Computed values

| formula | space group | system | functional | z(O) − z(highest film atom) [Å] | smallest O adatom–Al nearest-neighbour separation [Å] |
|---|---|---|---|---|---|
| NiAl (nickel monoaluminide) | Pm-3m | self-supporting film (orientation (100), thickness 1.29 nm), 9 atomic layers, both faces Al-terminated, with 6.1 O atoms/nm² adsorbed in an ordered layer on the top face | r2SCAN meta-GGA | 1.16 | 1.76 |